Calculated properties

Formula & Space group & Case & measured & Method & Remark & Result \\
\hline
rock-salt HfB & Fm-3m & - & density = 12.8 g/cm³ (cubic B1, theoretical, from lattice) & DFT-r2SCAN & - & crystallographic density Dx 11.19 g/cm³; crystal binding energy relative to isolated atoms 6.75 eV atom⁻¹; DOS at the Fermi level 0.509 per eV per atom \\
HfMoTc & Cmcm, orthorhombic & - & - & r2SCAN+rVV10, from the optical spectrum & - & intraband plasma frequency 5.71 eV \\
BaGa2B2O7 (112) surface & Cmcm, orthorhombic & - & - & DFT-r2SCAN & - & specific surface energy 0.99 J/m² \\
Cd2BeTe3 (110) surface & Cmc2_1, orthorhombic & - & - & DFT-r2SCAN & - & valence band maximum below the vacuum level 5.70 eV \\
KYBeF6 & P2_1/m, monoclinic & - & - & a fit to the RPA's screening (on r2SCAN's bands) & - & reciprocal screening length 1.47 Å⁻¹ \\
Rb2Pd3S4 & Fddd, orthorhombic & - & - & DFT-HSE06 & - & calculated band gap 2.28 eV \\
ordered Mg0.8Zn0.2Se (112) surface & I-4, tetragonal & - & - & r2SCAN+rVV10 & - & specific surface energy 0.80 J/m² \\
ScIr3B2 & P6/mmm, hexagonal & wavelength: 633, thickness: 10 & - & PBEsol, for the best-conducting or the mean polarisation & above a zero of ε1 at 0.70 eV that is too damped to count & energy of the first plasmon for the polarisation of highest conductivity or averaged over polarisations 10.62 eV \\